DFT results

| Compound | Space group | Case | Theory | Mean distance to the nearest neighbour [Å] | Height between the outermost atoms [Å] | Mean spacing of the layers [Å] |
|---|---|---|---|---|---|---|
| Hf3 S2 Se8 Ta2 | #8 | freestanding sheet, 2-layer | r²SCAN+D3(BJ) | 2.580 | 9.487 | 6.207 |